Simulation summary

| crystal | space group | system | theory | remark | result |
|---|---|---|---|---|---|
| CrV₈ | No. 139 | (101) surface plane, 11.1 Å film | LDA | - | density of states within about 0.2 eV of the Fermi level 1.430 states/eV per atom |
| Sn₅Pt₂ | - | (10-11) film, about 8 Å thick, with Ga for the outermost Sn | HSE06 | - | density of states within about 0.2 eV of the Fermi level 0.417 states/eV per atom |
| Y2Ge3 | Immm | - | r2SCAN | - | density of states within about 0.2 eV of the Fermi level 0.335 states/eV per atom |
| MnCu3Al6 | P3m1 | (11-20) surface, 8.2 Å film | HSE06 | - | density of states within about 0.2 eV of the Fermi level 0.241 states/eV per atom; largest spin moment on one atom 4.063 μB |
| Co₄RhIr₃ | No. 160 | (112̄0) surface plane, 6.6 Å film | r2SCAN | - | density of states within about 0.2 eV of the Fermi level 1.023 states/eV per atom; spin polarisation near the Fermi level -28.58 %; largest spin moment on one atom 2.127 μB |
| CaRu2GeAs | I4mm | (100) surface, 6.3 Å film | r2SCAN | - | density of states within about 0.2 eV of the Fermi level 0.680 states/eV per atom |
| Mo₂Ti₃WC₆ | No. 12 | (100) surface plane, 9.2 Å film | r2SCAN | - | density of states within about 0.2 eV of the Fermi level 0.385 states/eV per atom |
| Ca2W2N5 | C2/m | (001) surface, 11.4 Å film | optB88-vdW | - | density of states within about 0.2 eV of the Fermi level 0.272 states/eV per atom |
| ZnNbSc₂ | No. 123 | (110) surface plane, 8.7 Å film | r2SCAN | - | density of states within about 0.2 eV of the Fermi level 1.024 states/eV per atom |
| MgNd2Ni2 | P4/mbm | - | PBEsol | doubtful | density of states within about 0.2 eV of the Fermi level 2.664 states/eV per atom |
| RuIrPd | P3m1 | (11-20) surface, 8.1 Å film | PBEsol | - | density of states within about 0.2 eV of the Fermi level 1.331 states/eV per atom |
| MnTa | - | (110) film, about 13 Å thick, with Co for the outermost Mn | PBEsol | - | density of states within about 0.2 eV of the Fermi level 0.443 states/eV per atom |